Computed values

Task: estimate the r2SCAN+D3 result for livingstonite HgSb4S8 (remark: of the electrons alone, at long wavelengths).
Answer: refractive index n 3.19 and birefringence Δn 0.642